First-principles data

hexagonal NaCaIn4 [P-6m2] was studied in r2SCAN meta-GGA, where its electrical resistivity at 300 K equals 29 μΩ·cm.
orthorhombic ZrMoO5 [Pnma] was studied in r2SCANh, where its total magnetic moment per atom equals 0.0 μ_B/atom.